DFT results

[a mean-field microkinetic model on rev-vdW-DF2 (worse than guessing on published processes)] three-step thermal ALD of Ru on the Ru(0001) surface with sequential Ru(CO)₅, O₃ and H₂ exposures, doses: 10 Pa for 2 s then 100 Pa for 10 s then 100 Pa for 10 s, with 5 s purges (remark: this model missed its lab check; the model has no sink for the precursor's carbon, so any that stays limits growth; no sign that the precursor is stable; rests on which adsorbates are assumed to crowd each other; the precursor may go on decomposing, so the real window may end far lower; the film may be impure): highest temperature of the ALD window (scanned from 50 to 400 °C) = 75 °C